Within DFT (r2SCAN), K4AsP3H4 (space group P1, no. 1) is found to have an electron band mass of 0.49 mₑ.
A (11-20)-oriented surface of CoCu3 (space group P-6m2, no. 187) (7.5 Å film) was studied in DFT (r2SCAN), where its D(E) averaged from about 0.2 eV below to about 0.2 eV above EF equals 0.484 states/eV per atom and its largest single-site spin moment (m_max) equals 2.065 μ_B.